Simulation summary

LaHfIr2Al (I-4m2) | r2SCAN | interband part of Im ε(ω) at a photon energy of 3 eV 14 | interband part of Im ε(ω) at a photon energy of 5 eV 8.9